{"compound": "4H-silicon carbide", "system": "hydrogen–hydrogen defect pair (H_i–H_i), in its lowest form at each charge", "method": "HSE06", "remark": "the pair may not be bound; not checked against measurements", "change in formation energy at a hydrostatic volume change of -1.5% (charge -2, Fermi level at the valence band top) [meV]": 122, "change in formation energy at a hydrostatic volume change of +1.5% (charge -2, Fermi level at the valence band top) [meV]": -121, "change in formation energy at -2% biaxial strain in the (001) plane (charge -2, Fermi level at the valence band top) [meV]": 51, "change in formation energy at +2% biaxial strain in the (001) plane (charge -2, Fermi level at the valence band top) [meV]": -450, "change in formation energy at -1% strain under uniaxial stress along [100] in the most favourable orientation (charge -2, Fermi level at the valence band top) [meV]": -97, "change in formation energy at +1% strain under uniaxial stress along [100] in the most favourable orientation (charge -2, Fermi level at the valence band top) [meV]": -128}
{"compound": "electron-induced loss of a singly charged chlorine cation from gas-phase CHClBr leaving neutral CHBr and 2 free electrons", "method": "CCSD(T)//ωB97X-D3(BJ)", "remark": "not checked against measurements; a ground state's spin is unsure; spin-contaminated", "thermochemical threshold energy at 0 K [eV]": 16.49}